{"formula": "B1 yttrium monoselenide", "case": "4.5 GPa", "experiment": "YSe (Fm-3m) at ambient pressure: band gap 0 eV (a metal, no gap)", "xc": "rSCAN", "calculated band-gap energy [eV]": 0.00}
{"formula": "Si", "sg": "C2/m", "case": "+2.4% biaxial strain in the (010) plane", "xc": "hybrid DFT (HSE06)", "distance from Si to its farthest first-shell neighbor [Å]": 2.458, "relative change in the (010) interplanar spacing [%]": -0.993}
{"formula": "monoclinic As3 Ba2 Mn2 P1 Rh2", "sg": "C2", "case": "4.5 GPa", "xc": "BEEF-vdW", "calculated band-gap energy [eV]": 0.00}
{"formula": "triclinic C₄H₅N₃O₂", "sg": "P1", "case": "under uniaxial strain of +2% in the [010] direction", "xc": "DFT-LDA", "remark": "doubtful", "electron effective mass [m0]": 2.96}